1. Y6RuIn3 in P2_1/m, #11: r2SCAN meta-GGA Y 4d PDOS at EF (states/eV/Y atom) 0.61, Ru 4d PDOS at EF (states/eV/Ru atom) 0.24, In 5s PDOS at EF (states/eV/In atom) 0.030, In 5p PDOS at EF (states/eV/In atom) 0.26
2. NiMn2Ti3(PO4)6 in R3, #146: HSE06 hybrid DFT calculated Eg^dir 3.59 eV
3. ordered Mg0.75Zn0.25 in Cmcm, #63: r2SCAN meta-GGA compression modulus 47 GPa
4. Y5Bi3S in P6_3/mcm, #193: r2SCAN+rVV10 stiffness matrix element C11 145 GPa, stiffness matrix element C12 50.8 GPa, stiffness matrix element C13 36.3 GPa, stiffness matrix element C33 119 GPa, stiffness matrix element C44 38.8 GPa